Relaxed structures from a DFT study of one N2 molecule in amorphous Ga2O3

They can include metastable forms, forms that only their symmetry keeps from distorting, and reference structures, such as a clean host or a free molecule. Many lattices were held, and may come from another functional. Learned potentials proposed many of the starting structures, and made any amorphous part.

A cell of the film with one added N2 (42 Ga, 2 N and 63 O atoms), relaxed in r2SCAN+rVV10:
107
Lattice="10.7767 0.0736 0.2596 0.0737 10.7479 0.222 0.2595 0.2242 10.6648" pbc="T T T"
Ga 5.099 0.053 0.167
Ga 3.017 7.699 0.242
O 7.63 2.356 0.316
Ga 7.089 6.948 0.467
O 5.341 6.414 0.732
O 1.96 3.018 0.845
O 10.144 9.216 0.895
Ga 9.989 5.484 1.179
Ga 8.255 9.868 1.332
O 5.097 3.458 1.523
Ga 8.756 2.333 1.749
O 6.459 10.355 1.698
O 9.979 3.757 1.829
O 4.1 0.505 1.922
O 2.271 7.974 1.887
O 7.659 7.998 1.906
Ga 0.456 8.37 1.86
Ga 5.114 5.186 2.084
O 8.964 0.514 2.166
Ga 0.893 3.15 2.291
O 10.455 6.768 2.436
Ga 4.308 2.192 2.632
O 6.755 5.495 2.967
O 5.049 8.17 3.035
Ga 5.163 10.034 3.149
O 3.821 5.698 3.248
O 0.463 1.639 3.253
O 7.941 2.91 3.315
O 0.233 9.456 3.315
O 1.064 4.638 3.364
Ga 6.649 7.312 3.381
Ga 3.281 7.567 3.489
O 2.865 2.756 3.647
Ga 9.975 0.38 3.763
N 8.802 8.691 3.855
O 5.467 2.149 4.149
Ga 2.685 4.532 4.196
Ga 7.851 4.54 4.164
Ga 10.877 6.21 4.193
O 2.808 9.221 4.259
O 1.775 6.841 4.534
N 7.986 9.159 4.47
Ga 1.55 1.593 4.825
O 9.289 5.466 4.772
O 8.452 0.609 4.914
Ga 7.283 2.05 4.894
Ga 0.991 8.909 4.952
O 5.36 10.197 4.996
O 7.037 7.006 5.181
O 0.378 10.748 5.445
O 2.954 0.63 5.521
O 10.28 7.667 5.537
Ga 4.655 1.281 5.577
O 0.896 3.004 5.763
O 7.58 3.656 5.796
O 4.157 7.539 5.833
O 3.057 4.897 5.938
Ga 8.74 6.791 6.021
Ga 3.622 9.463 5.961
Ga 7.2 10.142 6.194
Ga 2.54 6.709 6.313
O 6.405 1.035 6.421
O 1.839 8.6 6.628
Ga 5.74 7.012 6.714
O 5.764 5.138 6.912
O 4.436 2.348 7.143
Ga 4.219 4.147 7.136
O 6.455 8.729 7.098
O 8.734 9.869 7.3
Ga 10.222 10.941 7.253
Ga 10.883 3.307 7.607
Ga 7.43 4.388 7.63
O 8.122 6.228 7.635
O 1.569 6.366 7.837
O 4.078 9.978 7.776
O 9.83 1.767 7.853
Ga 5.776 1.551 8.221
O 9.45 4.261 8.349
Ga 0.921 8.149 8.255
O 0.416 10.067 8.372
O 7.254 2.657 8.477
O 4.899 7.289 8.516
O 1.411 3.473 8.652
O 3.754 4.581 8.82
Ga 5.593 9.019 8.778
O 9.923 7.798 8.873
Ga 8.627 9.15 8.98
Ga 9.536 5.964 9.114
Ga 2.949 10.152 9.192
Ga 2.044 5.225 9.301
O 6.266 10.705 9.287
Ga 8.781 1.959 9.415
O 6.454 4.847 9.57
Ga 4.882 5.842 9.648
O 2.026 8.602 9.691
O 7.202 8.337 9.752
O 1.925 0.601 9.94
O 5.051 1.963 10.036
O 0.378 5.688 10.011
Ga 1.459 2.4 10.126
O 8.838 10.7 10.127
Ga 10.907 10.786 10.376
Ga 6.246 3.301 10.512
O 4.352 9.466 10.471
O 10.423 1.868 10.556
O 3.208 6.148 10.591
O 8.688 5.97 10.847

A cell of the film with one added N2 (42 Ga, 2 N and 63 O atoms), relaxed in r2SCAN+rVV10:
107
Lattice="10.8116 -0.0692 -0.0352 -0.0692 10.5861 -0.1108 -0.0352 -0.1108 10.7491" pbc="T T T"
O 9.658 6.22 -0.072
Ga 1.74 10.187 -0.104
O 6.088 0.875 0.024
O 0.765 1.192 -0.011
O 4.433 6.422 0.199
O 10.619 9.187 0.237
Ga 9.827 0.418 0.266
Ga 6.911 2.646 0.278
Ga 0.997 3.069 0.275
Ga 2.553 6.302 0.458
O 8.485 1.74 0.834
O 1.336 4.96 0.826
Ga 8.252 5.704 1.05
O 7.858 9.727 1.007
O 3.856 2.019 1.079
O 7.149 7.133 1.232
Ga 4.835 0.228 1.295
Ga 5.344 7.219 1.602
O 1.821 9.615 1.663
O 6.232 3.498 1.87
O 4.844 8.96 1.908
O 10.112 0.257 2.202
O 0.522 3.005 2.165
O 2.635 7.052 2.173
Ga 8.031 8.429 2.343
Ga 0.098 9.216 2.275
Ga 7.875 0.638 2.379
Ga 4.413 3.203 2.386
O 9.763 7.674 2.536
O 6.026 0.788 2.691
Ga 1.291 4.622 2.659
Ga 3.146 8.865 2.718
O 3.155 4.509 2.777
O 8.627 5.099 2.772
Ga 10.312 1.834 3.16
Ga 7.516 3.652 3.211
O 5.293 6.221 3.178
O 3.503 0.111 3.517
O 8.504 2.141 3.492
O 8.117 9.899 3.618
Ga 3.5 6.219 3.673
O 0.441 5.507 4.032
Ga 9.506 6.38 3.975
O 7.599 7.486 4.032
O 0.91 9.212 4.015
O 4.432 2.471 4.066
Ga 5.157 0.644 4.321
O 3.377 8.021 4.367
Ga 1.958 0.208 4.49
O 0.466 1.272 4.62
O 6.508 4.25 4.649
Ga 6.465 6.167 4.72
N 1.945 3.205 5.098
Ga 7.387 9.103 5.085
O 5.616 9.628 5.113
O 2.959 5.49 5.3
Ga 5.251 3.211 5.517
O 8.241 5.69 5.614
O 10.315 7.096 5.598
O 5.944 1.559 5.826
N 2.624 2.705 5.825
O 9.903 3.089 5.809
Ga 1.137 5.837 5.828
Ga 0.663 8.68 5.757
Ga 4.234 8.643 5.864
O 5.302 6.895 5.996
O 2.6 10.276 5.99
Ga 10.339 1.348 6.25
Ga 8.627 4.073 6.519
O 1.795 7.523 6.633
O 8.666 0.609 6.716
O 8.04 8.508 6.685
O -0.061 10.072 6.671
Ga 4.018 5.761 6.775
Ga 8.962 6.88 7.015
O 4.816 4.108 7.05
Ga 7.059 1.281 7.246
O 1.297 4.943 7.385
O 0.911 1.761 7.559
O 7.411 3.12 7.614
Ga 2.115 0.359 7.739
O 3.973 8.822 7.689
Ga 9.224 9.654 7.68
O 9.234 5.225 7.867
O 6.413 0.013 8.341
Ga 1.134 3.436 8.291
O 9.838 7.914 8.341
O 3.67 6.398 8.442
Ga 2.393 7.866 8.356
O 3.716 1.078 8.479
Ga 6.118 4.192 8.454
O 6.564 5.913 8.669
O 1.6 9.572 8.816
Ga 4.651 10.087 8.876
Ga 5.248 6.951 9.337
O 8.802 10.405 9.327
O 10.572 3.322 9.57
Ga 9.342 4.632 9.562
O 2.364 3.226 9.719
O 5.497 3.142 9.804
O 5.772 8.647 9.772
Ga 3.884 2.218 9.947
O 1.571 7.192 9.948
Ga 10.541 7.556 9.987
Ga 7.104 9.957 10
O 3.593 10.133 10.516
O 7.878 4.178 10.618

A cell of the film with one added N2 (42 Ga, 2 N and 63 O atoms), relaxed in r2SCAN+rVV10:
107
Lattice="10.8116 -0.0692 -0.0352 -0.0692 10.5861 -0.1108 -0.0352 -0.1108 10.7491" pbc="T T T"
O 9.404 6.276 -0.082
Ga 1.746 10.339 -0.055
O 6.18 0.831 0.157
Ga 7.003 2.59 0.208
Ga 0.921 3.032 0.188
Ga 9.751 0.346 0.257
O 4.236 6.581 0.309
O 10.67 9.233 0.338
Ga 2.39 6.421 0.611
O 1.271 4.97 0.803
O 8.56 1.742 0.89
Ga 7.874 5.443 0.924
O 7.96 9.664 0.859
O 7.006 7.071 1.23
O 4.086 2.188 1.349
Ga 4.859 0.388 1.47
Ga 5.218 7.414 1.647
O 6.512 3.757 1.683
O 1.871 9.916 1.714
O 0.834 2.709 2.046
O 4.704 9.135 2.025
Ga 8.109 8.296 2.129
O 10.045 0.257 2.29
O 2.477 7.247 2.299
Ga 0.163 9.305 2.341
Ga 7.993 0.622 2.399
Ga 4.733 3.544 2.381
Ga 1.532 4.355 2.519
O 9.845 7.666 2.486
O 3.313 4.682 2.634
O 8.603 4.999 2.578
O 6.171 0.912 2.839
Ga 2.952 9.092 2.994
Ga 10.404 1.88 3.126
O 5.196 6.396 3.218
Ga 7.514 3.641 3.411
O 7.956 9.666 3.428
O 8.607 2.149 3.583
Ga 9.624 6.157 3.64
O 3.738 0.265 3.712
O 0.315 4.887 3.715
Ga 3.366 6.348 3.716
O 1.072 9.156 3.941
O 5.605 3.693 4.037
O 7.754 7.136 4.124
Ga 5.496 0.226 4.406
O 0.571 1.436 4.629
O 3.424 8.123 4.556
Ga 2.428 1.138 4.739
Ga 6.338 6.006 4.661
O 3.065 2.785 4.988
Ga 7.772 8.779 4.996
O 7.606 4.668 5.084
O 2.579 5.559 5.164
O 5.993 9.327 5.302
O 10.179 6.151 5.422
Ga 4.758 2.983 5.559
Ga 0.775 4.903 5.554
Ga 1.198 9.168 5.716
O 5.823 1.471 5.78
O 10.202 3.417 6.023
O 5.121 6.48 5.997
Ga 4.581 8.283 5.952
O 2.565 10.452 5.978
O 9.062 8.626 6.232
Ga 10.512 1.556 6.274
Ga 8.628 4.207 6.526
O 8.798 0.826 6.719
Ga 3.475 5.47 6.792
O 1.173 7.687 6.819
O 0.198 10.375 6.818
Ga 10.057 7.109 6.973
O 4.618 4.005 7.095
Ga 7.083 1.325 7.188
O 1.604 4.908 7.271
O 1.167 2.01 7.454
O 7.378 3.175 7.548
N 7.167 7.553 7.486
O 3.9 8.806 7.565
O 9.195 5.497 7.749
Ga 9.445 9.844 7.671
Ga 2.11 0.469 7.79
O 6.412 0.02 8.291
O 3.782 1.131 8.355
Ga 1.394 3.533 8.383
Ga 5.959 4.092 8.435
O 3.473 6.451 8.38
Ga 2.226 7.893 8.356
N 7.464 7.982 8.47
O 9.975 8.125 8.508
Ga 4.583 10.112 8.737
O 1.785 9.648 8.916
O 6.252 5.741 9.041
O 8.819 -0.111 9.38
O 10.68 3.529 9.443
Ga 9.361 4.776 9.435
Ga 4.974 6.936 9.4
O 5.516 2.934 9.772
O 5.469 8.718 9.805
O 2.451 3.108 9.864
Ga 7.031 9.926 9.945
O 1.447 7.196 9.996
Ga 3.931 2.002 10.104
Ga 10.441 7.568 10.178
O 7.942 4.036 10.34
O 3.655 0.081 10.649
O 0.576 1.083 10.554

A cell of the film with one added N2 (42 Ga, 2 N and 63 O atoms), relaxed in r2SCAN+rVV10:
107
Lattice="10.8116 -0.0692 -0.0352 -0.0692 10.5861 -0.1108 -0.0352 -0.1108 10.7491" pbc="T T T"
O 9.534 6.298 -0.083
O 6.236 0.871 0.015
Ga 0.991 3.199 0.028
Ga 9.8 0.462 0.246
Ga 6.974 2.668 0.238
O 4.488 6.538 0.214
O 10.681 9.301 0.232
Ga 2.634 6.497 0.449
O 1.55 5.031 0.646
O 8.539 1.793 0.888
O 7.97 9.746 0.938
Ga 7.993 5.503 1.039
O 4.394 2.282 1.193
Ga 4.98 0.386 1.335
O 7.126 7.136 1.275
O 1.973 9.726 1.536
Ga 5.307 7.407 1.64
N 2.261 2.132 1.654
O 6.584 3.882 1.734
O 0.19 3.356 1.931
O 4.802 9.156 1.949
O 10.166 0.366 2.223
O 2.802 7.18 2.204
Ga 8.155 8.399 2.225
Ga 0.24 9.368 2.251
Ga 8.026 0.681 2.408
Ga 4.779 3.652 2.359
O 9.907 7.779 2.437
Ga 1.389 4.69 2.452
N 2.097 1.514 2.567
O 8.704 5.091 2.703
O 6.193 0.908 2.765
O 3.228 4.561 2.79
Ga 3.055 9.05 2.939
Ga 10.359 2.029 3.062
O 5.363 6.275 3.185
Ga 7.508 3.705 3.452
O 8.153 9.812 3.53
O 8.579 2.198 3.624
Ga 3.549 6.279 3.726
Ga 9.669 6.367 3.697
O 3.741 0.227 3.75
O 0.618 5.613 3.81
O 1.218 9.141 3.821
O 5.587 3.589 4.035
O 7.867 7.339 4.12
Ga 5.479 0.311 4.348
O 3.569 8.069 4.49
O 0.488 1.491 4.579
Ga 2.362 1.104 4.728
Ga 6.507 6.177 4.703
O 7.653 4.708 5.106
Ga 7.735 9.002 5.095
O 5.938 9.426 5.202
O 2.977 2.664 5.35
O 2.927 5.583 5.307
O 10.108 6.513 5.543
Ga 4.716 3 5.573
Ga 1.178 9.064 5.623
O 5.792 1.5 5.749
Ga 1.088 5.898 5.681
Ga 4.654 8.293 5.954
O 2.422 10.409 5.967
Ga 10.333 1.244 6.135
O 5.497 6.672 6.107
O 10.534 9.873 6.269
O 10.146 3.145 6.391
Ga 8.564 3.974 6.523
O 8.591 0.602 6.567
O 1.533 7.572 6.632
O 8.128 8.428 6.774
O 4.742 4.031 7.118
Ga 3.417 5.28 7.055
Ga 9.252 6.998 7.091
Ga 6.977 1.261 7.154
O 1.527 4.902 7.258
O 0.848 1.577 7.541
O 7.346 3.052 7.595
O 3.972 8.863 7.583
Ga 9.29 9.699 7.645
O 8.984 5.322 7.736
Ga 2.321 0.544 7.757
Ga 0.821 3.358 7.887
O 6.48 -0.058 8.274
O 3.97 1.168 8.257
Ga 2.35 7.948 8.272
Ga 6.087 4.191 8.434
O 3.598 6.472 8.43
O 10.041 8.007 8.398
O 6.534 5.887 8.803
O 1.735 9.706 8.758
Ga 4.696 10.129 8.779
Ga 5.214 6.974 9.292
O 8.896 -0.145 9.377
O 10.584 3.539 9.37
O 2.361 3.027 9.524
Ga 9.305 4.803 9.461
O 5.525 3.112 9.788
O 5.666 8.71 9.782
Ga 7.135 9.937 9.949
Ga 3.928 2.147 9.951
O 1.597 7.349 9.961
Ga 10.551 7.595 10.114
O 7.918 4.132 10.417
O 3.68 0.129 10.558
O 0.63 1.175 10.635
Ga 1.705 10.223 10.565

A cell of the film with one added N2 (42 Ga, 2 N and 63 O atoms), relaxed in r2SCAN+rVV10:
107
Lattice="10.8116 -0.0692 -0.0352 -0.0692 10.5861 -0.1108 -0.0352 -0.1108 10.7491" pbc="T T T"
Ga 1.774 10.298 -0.112
Ga 1.057 3.118 0.092
O 4.086 7.258 0.104
O 6.22 0.822 0.225
Ga 9.823 0.388 0.281
Ga 6.998 2.566 0.3
N 4.24 4.616 0.322
O 10.671 9.228 0.262
N 5.207 5.133 0.533
Ga 2.391 6.582 0.544
O 1.429 5.007 0.754
O 8.601 1.749 0.93
Ga 7.98 5.638 0.902
O 7.982 9.723 1.006
O 7.053 7.187 1.23
O 4.071 2.151 1.395
Ga 4.872 0.404 1.47
Ga 5.234 7.554 1.539
O 1.948 9.714 1.607
O 6.52 3.496 1.92
O 0.678 2.958 2.015
O 4.755 9.227 2.127
O 10.137 0.203 2.271
O 2.551 7.139 2.324
Ga 8.124 8.345 2.264
Ga 0.224 9.235 2.275
O 9.861 7.668 2.44
Ga 8.007 0.605 2.468
O 8.75 5.027 2.476
Ga 4.705 3.402 2.602
Ga 1.432 4.556 2.551
O 6.174 0.925 2.901
O 3.232 4.506 2.893
O 5.235 6.373 3.042
Ga 2.975 9.038 3.037
Ga 10.515 1.814 3.053
Ga 7.776 3.612 3.301
O 8.744 2.089 3.631
O 8.06 9.701 3.599
Ga 9.583 6.247 3.696
Ga 3.488 6.253 3.735
O 3.626 0.287 3.764
O 0.46 5.353 3.879
O 1.151 9.057 3.879
O 7.744 7.144 4.024
O 5.509 3.919 4.251
Ga 5.389 0.247 4.405
Ga 6.344 5.849 4.518
O 0.565 1.383 4.624
O 3.507 8.028 4.555
Ga 2.385 1.085 4.882
O 7.863 4.628 4.916
Ga 7.527 8.736 5.042
O 5.82 9.387 5.295
O 2.979 2.676 5.415
O 2.85 5.585 5.353
O 10.052 6.55 5.523
Ga 4.715 3.022 5.682
Ga 0.998 5.851 5.677
Ga 1.098 9.014 5.676
O 5.754 1.499 5.751
O 5.581 6.548 6.009
Ga 4.635 8.117 5.989
Ga 10.303 1.166 6.144
O 2.417 10.3 6.054
O 10.462 9.839 6.301
O 10.097 3.056 6.431
Ga 8.526 3.924 6.472
O 8.557 0.641 6.662
O 1.448 7.519 6.676
O 8.014 8.373 6.745
Ga 3.237 5.117 7.101
Ga 9.159 6.96 7.074
Ga 6.92 1.278 7.183
O 1.37 4.812 7.249
O 4.632 3.967 7.257
O 7.249 3.103 7.533
O 0.818 1.5 7.567
Ga 9.132 9.69 7.623
O 8.903 5.269 7.725
O 4.115 8.574 7.749
Ga 2.257 0.445 7.842
Ga 0.684 3.272 7.901
O 3.921 1.049 8.266
Ga 2.243 7.793 8.33
O 6.463 0.017 8.368
O 9.907 8.016 8.358
Ga 6.014 4.162 8.517
O 3.429 6.293 8.467
O 1.775 9.58 8.837
Ga 4.703 10.064 8.82
O 6.307 5.875 8.967
Ga 5.02 7.123 9.158
O 8.812 10.399 9.313
Ga 9.248 4.689 9.444
O 10.559 3.457 9.454
O 2.374 2.937 9.575
O 5.585 2.835 9.731
O 5.76 8.728 9.821
O 1.36 7.178 9.908
Ga 3.909 2.014 10.004
Ga 7.131 9.961 10.04
Ga 10.401 7.606 10.057
O 7.81 4.105 10.442
O 3.7 0.068 10.579
O 9.377 6.167 10.553
O 0.663 1.099 10.678

A cell of the film (42 Ga and 63 O atoms), relaxed in r2SCAN+rVV10:
105
Lattice="10.8116 -0.0692 -0.0352 -0.0692 10.5861 -0.1108 -0.0352 -0.1108 10.7491" pbc="T T T"
O 9.651 6.226 -0.077
O 6.077 0.861 0.047
O 0.755 1.185 -0.016
Ga 0.986 3.07 0.237
O 4.428 6.444 0.181
Ga 9.82 0.416 0.292
Ga 6.895 2.641 0.315
O 10.585 9.187 0.252
Ga 2.551 6.316 0.434
O 1.32 4.978 0.772
O 8.471 1.732 0.867
O 7.851 9.736 1.03
O 3.846 1.974 1.118
Ga 8.259 5.691 1.06
O 7.157 7.124 1.235
Ga 4.824 0.195 1.326
Ga 5.35 7.189 1.603
O 1.818 9.553 1.624
O 6.199 3.455 1.93
O 4.84 8.927 1.912
O 0.469 3.045 2.101
O 10.127 0.267 2.237
O 2.608 7.01 2.174
Ga 0.101 9.221 2.282
Ga 7.864 0.643 2.418
Ga 8.025 8.424 2.351
Ga 4.375 3.123 2.468
Ga 1.281 4.639 2.604
O 9.76 7.679 2.573
O 6.007 0.808 2.735
O 3.138 4.474 2.727
Ga 3.127 8.824 2.717
O 8.595 5.089 2.793
Ga 10.337 1.865 3.155
O 5.278 6.189 3.172
Ga 7.499 3.634 3.255
O 3.517 0.065 3.458
O 8.526 2.143 3.528
O 8.101 9.89 3.637
Ga 3.487 6.161 3.666
O 0.42 5.465 4.014
Ga 9.484 6.358 3.985
O 7.55 7.469 4.033
O 0.917 9.315 4.019
O 4.215 2.414 4.193
Ga 5.125 0.606 4.356
O 3.338 7.966 4.362
Ga 2.013 0.306 4.481
O 0.625 1.494 4.607
O 6.439 4.216 4.674
Ga 6.418 6.137 4.737
Ga 7.346 9.069 5.077
O 5.581 9.589 5.132
O 2.926 5.349 5.254
Ga 5.173 3.172 5.551
O 8.212 5.7 5.622
O 10.326 7.087 5.584
Ga 0.668 8.681 5.721
O 6.002 1.559 5.787
O 9.937 3.175 5.841
Ga 1.131 5.791 5.791
Ga 4.186 8.6 5.865
O 2.716 10.339 5.946
O 5.221 6.826 6.003
Ga 10.43 1.434 6.223
Ga 8.615 4.1 6.552
O 1.824 7.527 6.587
O -0.003 10.116 6.626
O 8.08 8.558 6.669
O 8.763 0.71 6.773
Ga 3.904 5.687 6.783
Ga 8.975 6.916 7.011
O 4.724 4.039 7.097
Ga 7.1 1.304 7.236
O 1.08 1.832 7.432
O 1.406 4.98 7.384
O 7.386 3.15 7.618
Ga 2.189 0.37 7.701
O 3.968 8.831 7.693
Ga 9.278 9.714 7.663
O 9.249 5.267 7.876
O 6.445 0.043 8.338
Ga 1.213 3.458 8.265
Ga 2.382 7.881 8.337
O 9.878 7.954 8.316
O 3.651 6.406 8.439
O 3.767 1.087 8.483
Ga 6.064 4.182 8.463
O 6.544 5.893 8.669
O 1.602 9.605 8.784
Ga 4.683 10.088 8.873
Ga 5.24 6.963 9.307
O 8.818 10.405 9.337
O 10.597 3.326 9.5
Ga 9.35 4.629 9.56
O 2.387 3.203 9.73
O 5.798 8.652 9.744
O 5.493 3.145 9.847
O 1.562 7.227 9.937
Ga 3.9 2.184 9.991
Ga 10.528 7.569 9.982
Ga 7.119 9.969 10.005
O 3.599 10.126 10.508
O 7.9 4.157 10.643
Ga 1.71 10.073 10.626

A cell of the film with one added N2 (42 Ga, 2 N and 63 O atoms), relaxed in r2SCAN+rVV10:
107
Lattice="10.5724 -0.0735 -0.2664 -0.0715 10.5993 0.0797 -0.2648 0.0757 10.5738" pbc="T T T"
O 10.171 0.229 0.233
Ga 7.94 7.075 0.163
Ga 1.089 9.795 0.206
O 2.258 5.38 0.352
O 9.29 5.771 0.413
O 6.703 2.844 0.537
O 8.473 8.77 0.48
O 4.285 7.068 0.563
O 5.064 9.706 0.662
Ga 3.145 1.481 0.924
O 9.333 2.635 0.938
Ga 0.738 6.529 0.912
Ga 6.201 4.553 1.109
O 2.029 2.909 1.171
O 6.683 6.471 1.339
Ga 7.797 1.65 1.5
O 0.731 8.333 1.528
O 2.199 10.542 1.508
Ga 9.515 4.282 1.725
O 4.567 4.13 1.99
Ga 9.413 9.284 2.039
Ga 2.481 4.443 2.228
O 0.564 5.154 2.242
O 4.389 1.352 2.309
Ga 4.351 7.107 2.357
Ga 4.705 10.156 2.389
O 8.538 0.312 2.547
O 7.797 4.592 2.471
O 2.83 6.234 2.799
O 8.935 7.698 3.032
O 3.674 8.744 2.96
Ga 1.842 9.297 3.017
Ga 7.455 6.473 3.081
O 6.911 2.113 3.293
Ga 5.077 2.851 3.31
O 0.155 10.071 3.451
O 6.103 9.797 3.553
O 9.555 3.044 3.696
O 5.707 6.982 3.665
Ga 10.084 1.016 3.761
O 2.333 4.082 4.13
Ga 7.252 0.485 4.252
Ga 7.794 3.781 4.26
O 5.897 4.29 4.331
O 1.24 7.911 4.431
Ga 2.131 6.026 4.486
Ga 10.014 7.022 4.456
O 1.131 1.84 4.613
O 8.251 5.843 4.693
O 2.574 10.235 4.749
Ga 5.684 8.45 4.753
O 4.501 2.118 4.931
Ga 0.571 3.63 4.926
O 0.405 5.541 5.023
O 8.897 0.343 5.078
Ga 2.85 1.396 5.181
Ga 5.033 5.021 5.738
O 3.601 6.206 5.65
Ga 1.373 9.31 5.762
O 6.33 0.478 5.933
O 7.185 8.433 5.9
O 7.602 3.036 5.992
O 9.673 7.922 6.116
O 4.636 8.827 6.203
Ga 5.903 2.236 6.362
Ga 8.018 6.715 6.39
Ga 9.119 9.699 6.517
O -0.024 2.966 6.728
O 6.208 6.072 6.762
O 0.359 10.476 6.832
Ga 3.633 7.519 6.959
O 2.734 1.68 7.074
O 4.899 3.731 7.075
N 1.859 4.719 7.053
O 1.903 8.162 7.097
O 9.146 5.379 7.187
Ga 6.182 9.599 7.187
Ga 8.93 3.425 7.279
Ga 0.914 1.543 7.526
N 1.39 5.571 7.591
O 7.918 9.825 7.941
O 5.724 1.75 8.3
Ga 3.889 2.584 8.329
O 8.789 1.868 8.531
Ga 6.353 5.436 8.471
Ga 0.91 8.208 8.64
O 7.614 4.096 8.699
O 3.942 7.009 8.654
O 5.183 9.523 8.758
O 7.613 6.803 8.933
Ga 9.312 5.58 9.043
O 3.058 4.011 9.14
O -0.266 9.506 9.219
O 1.063 1.83 9.376
Ga 7.138 2.449 9.374
O 10.292 3.964 9.39
O 0.163 6.857 9.612
Ga 8.593 10.074 9.652
Ga 5.376 0.397 9.816
O 2.207 9.016 9.756
O 3.837 1.471 9.926
O 5.357 5.034 9.933
Ga 3.994 8.559 9.945
Ga 9.975 2.05 9.993
Ga 1.487 3.784 10.027
Ga 3.611 5.688 9.955
O 7.197 0.695 10.342

A cell of the film with one added N2 (42 Ga, 2 N and 63 O atoms), relaxed in r2SCAN+rVV10:
107
Lattice="10.5724 -0.0735 -0.2664 -0.0715 10.5993 0.0797 -0.2648 0.0757 10.5738" pbc="T T T"
O 10.212 0.234 0.18
Ga 7.933 7.079 0.18
Ga 1.113 9.727 0.235
O 2.261 5.406 0.411
O 9.303 5.795 0.432
O 6.737 2.83 0.518
O 8.468 8.774 0.482
O 4.374 7.051 0.599
O 4.988 9.832 0.645
Ga 3.127 1.502 0.884
Ga 0.689 6.515 0.913
O 9.367 2.617 0.952
O 2.027 2.949 1.11
Ga 6.162 4.511 1.096
O 6.683 6.412 1.315
Ga 7.825 1.621 1.467
O 0.663 8.318 1.536
O 2.199 10.549 1.504
Ga 9.529 4.241 1.8
O 4.556 4.079 1.995
Ga 9.452 9.222 2.036
Ga 2.487 4.436 2.235
O 4.339 1.359 2.314
O 0.554 5.176 2.296
Ga 4.354 7.113 2.392
Ga 4.7 10.181 2.409
O 8.566 0.294 2.532
O 7.767 4.559 2.466
O 2.891 6.191 2.845
O 8.933 7.644 3.004
O 3.687 8.765 2.979
Ga 7.459 6.422 3.051
Ga 1.862 9.304 3.094
O 6.901 2.085 3.276
Ga 5.058 2.815 3.326
O 6.128 9.776 3.538
O 0.155 10.043 3.458
Ga 10.088 1.014 3.703
O 9.546 3.112 3.665
O 5.737 6.971 3.668
O 2.322 4.073 4.139
Ga 7.27 0.476 4.234
Ga 7.763 3.726 4.24
O 5.867 4.263 4.33
O 1.307 7.845 4.348
Ga 10.035 7.013 4.43
O 1.09 1.881 4.528
Ga 2.12 6.02 4.51
O 8.264 5.822 4.677
Ga 5.781 8.43 4.76
O 4.511 2.018 4.942
Ga 0.561 3.674 4.943
O 2.459 10.207 4.871
O 8.906 0.458 5.067
Ga 2.777 1.424 5.162
O 0.433 5.566 5.174
Ga 4.969 4.927 5.743
O 3.522 6.065 5.751
O 9.973 8.286 5.845
Ga 1.169 9.205 5.799
O 6.372 0.368 5.934
O 7.303 8.339 5.915
O 7.564 3.018 5.988
O 4.756 8.666 6.244
Ga 5.902 2.12 6.393
Ga 7.858 6.579 6.352
Ga 9.192 9.861 6.527
O -0.065 3.124 6.709
O 0.453 0.045 6.805
O 6.115 6.013 6.774
O 2.584 2.172 6.919
Ga 3.628 7.431 6.968
O 4.957 3.675 7.103
O 1.897 8.058 7.109
O 9.102 5.476 7.178
Ga 6.261 9.505 7.232
Ga 8.885 3.481 7.256
N 3.639 10.574 7.449
Ga 0.865 1.722 7.501
O 7.996 9.823 7.934
N 2.737 10.41 8.083
O 5.784 1.704 8.297
Ga 3.786 2.788 8.297
O 8.818 1.903 8.496
Ga 6.259 5.434 8.516
O 7.589 4.13 8.684
O 4.054 7.028 8.674
Ga 0.972 8.117 8.687
O 2.842 4.277 8.871
O 5.396 9.444 8.883
O 7.526 6.789 8.967
Ga 9.247 5.581 9.051
O -0.204 9.42 9.242
O 1.089 1.93 9.347
Ga 7.175 2.452 9.352
O 10.226 3.982 9.4
O 0.213 6.718 9.553
Ga 8.635 10.054 9.656
Ga 5.402 0.463 9.785
O 3.861 1.646 9.882
O 5.231 4.9 9.92
Ga 3.556 5.741 9.95
O 2.234 8.766 9.932
Ga 9.999 2.065 9.982
Ga 1.439 3.881 9.972
Ga 4.092 8.542 9.997
O 7.24 0.695 10.336
